Calculated properties

crystal, symmetry, method, result
Ba2Mg5Ag4, #69, r2SCAN, R(450 nm) 65 %; R(550 nm) 69 %; R(633 nm) 71 %; R(650 nm) 71 %
KRhP4O12, C2/m, r²SCAN shifted to the HSE06 gap, refractive index in the long-wavelength limit 1.60; high-frequency relative permittivity 2.58; refractive index n (λ = 589 nm) 1.62; long-wavelength refractive-index anisotropy 0.054; Δn(589 nm) 0.063; Abbe's number 44
MnCo2Zn, #123, r2SCAN, modulus of the cobalt nuclear quadrupole coupling e²Qq/h 25.9 MHz; maximum cobalt nuclear quadrupole resonance (NQR) frequency 5.55 MHz; EFG Vzz (Zn) -1.56 ×10²¹ V/m²; EFG asymmetry parameter η at the Zn site 0.00; modulus of the zinc nuclear quadrupole coupling e²Qq/h 4.60 MHz; maximum zinc nuclear quadrupole resonance (NQR) frequency 1.38 MHz
TiMnCo, #74, r2SCAN, volume-specific absorption cross-section σ_abs/V of a small sphere in H₂O (400–700 nm) 12 μm²/μm³; volume-specific absorption cross-section σ_abs/V of a small sphere in H₂O (700–1350 nm) 4.1 μm²/μm³
C12H8BrCuN2, P-1, r²SCAN+rVV10 shifted to the HSE06 gap, index of refraction at 55° to the b-axis for a wavelength of 589 nm 1.76; index of refraction at 38° to the b-axis for a wavelength of 589 nm 2.11; refractive index n for 589 nm light polarised at 47° to the c axis 2.45
MgRhSb, #216, r2SCAN, mean atoms-in-molecules (AIM) basin volume for Mg 6.1 Å3; mean atoms-in-molecules (AIM) basin volume for Rh 25.6 Å3; mean atoms-in-molecules (AIM) basin volume for Sb 28.0 Å3
Y2NiGe3, Pmm2, r2SCAN, Ge 4p orbital occupancy per atom 3.0; mean energy of the filled germanium 4p states measured from the Fermi level -3.48 eV
Pr2CBr, P63/mmc, r2SCAN, dNN(Pr–C) 2.62 Å; dNN(Pr–Br) 3.25 Å